Calculated properties

* CrWB2 in Amm2: rVV10 DOS within ~0.2 eV of E_F 0.549 states/eV per atom, Fermi velocity averaged over the Fermi surface 4.280 10⁵ m/s
* ordered PtGe0.5Si0.5, thin (100)-oriented layer, about 7 Å thick (on the ordered crystal's own axes), with Ti for the outermost Ge: LDA DOS within ~0.2 eV of E_F 0.432 states/eV per atom
* TiCu in No. 187, (11-20) surface, 8.1 Å film: GGA-PBE DOS within ~0.2 eV of E_F 1.228 states/eV per atom
* Ru2Ir in No. 71, (100) surface, 8.1 Å film: RPBE DOS within ~0.2 eV of E_F 1.415 states/eV per atom
* NiIn2 in I4/mcm, (101) surface, 4.2 Å film: GGA-PBEsol (remark: doubtful) DOS within ~0.2 eV of E_F 0.847 states/eV per atom
* NiSi2 in I4/mcm, (100) surface, 11.0 Å film: r²SCAN DOS within ~0.2 eV of E_F 0.286 states/eV per atom
* IrO2 in P42/mnm, (110) surface, 16.0 Å film: LDA DOS within ~0.2 eV of E_F 0.627 states/eV per atom
* ordered Ta0.5Nb0.5Ru in No. 123, (110) surface, 4.3 Å film: GGA-PBEsol DOS within ~0.2 eV of E_F 1.029 states/eV per atom
* ordered Hf0.5Ti0.5Si, thin (100)-oriented layer, about 7 Å thick (on the ordered crystal's own axes): GGA-PBE DOS within ~0.2 eV of E_F 0.609 states/eV per atom
* ordered Hf0.5Ti0.5Si2 in No. 38, (010) surface, 3.6 Å film: GGA-PBE DOS within ~0.2 eV of E_F 0.931 states/eV per atom
* TiAu2 in No. 139, (001) surface, 12.7 Å film: GGA-PBEsol DOS within ~0.2 eV of E_F 1.066 states/eV per atom, degree of spin polarisation around E_F 10.36 %, largest local spin magnetic moment μ_spin 0.316 μ_B
* PtNiAl3, thin (11-20)-oriented layer, about 8 Å thick, with Ru for the outermost Al: r²SCAN DOS within ~0.2 eV of E_F 0.560 states/eV per atom, degree of spin polarisation around E_F 2.41 %, largest local spin magnetic moment μ_spin 0.621 μ_B